Formula; Case; Functional; Remark; Quadrupole coupling C_Q of ⁷¹Ga [MHz]
amorphous ternary oxide containing gallium and zinc in a mole ratio of 2 to 1; "Ga atom (bonded to 4 O; 3.48 Å from the defect) at interstitial H (charge -1; as H on metal; nearest metals Zn at 1.7 Å, Ga at 1.7 Å, Ga at 2.8 Å, Ga at 3.0 Å and Ga at 3.4 Å)"; HSE06 on r2SCAN geometries; "such values missed their lab check; a learned potential made the glass; usually not the lowest form at this charge"; -18.2